DFT results

At the r2SCAN meta-GGA level, LaRu2IrBe2 (space group Cmmm) shows a shear modulus of 55 GPa and a Young's modulus of 149 GPa.